Computed values

compound & symmetry & system & theory & remark & result \\
\hline
BaAg2SiS4 & I-42m & (100) surface & r²SCAN+rVV10 & - & surface energy 0.5 J/m2 \\
Sr$_2$FeTaO$_6$ & #14 & - & r²SCAN & - & magnetic moment 0.0 μB/atom \\
LaZnPO & #129 & - & r²SCAN+rVV10 & - & volume 18 Å³/atom \\
B2 YIr & - & - & r²SCAN & the magnetic order is undecided & largest atomic moment 0.22 μB; magnetisation 0.00 T; size of the spin polarisation at Fermi level 0.00 %; lead of parallel spins over the best other order -3 meV per magnetic atom \\